{"compound": "F2 adsorbed on bare Pd(111)", "system": "coverage 0.95 per nm², reacted: split into 2 × F (on Pd), 1 F-F bond opened", "method": "rev-vdW-DF2", "shortest bond from adsorbate F to surface Pd [Å]": 2.24}